DFT results

formula	symmetry	functional	remark	energy relative to the Fm-3m structure [meV/atom]
ZrS2	I41/amd	GFN1-xTB (tight binding)	doubtful: it relaxed to a cell whose proportions differ from the given one's by over 8%	-47.49